DFT results

crystal	space group	theory	result
Mn2W2O9	Pmmn	r²SCAN	density 5.72 g cm⁻³; energy relative to competing phases 148 meV per atom; energy of cohesion 5.78 eV atom⁻¹
AlMo2N5	P3m1, trigonal	r²SCAN	density 6.20 g cm⁻³; energy relative to competing phases 66 meV per atom; energy of cohesion 5.52 eV atom⁻¹; N(EF) 0.03 per eV per atom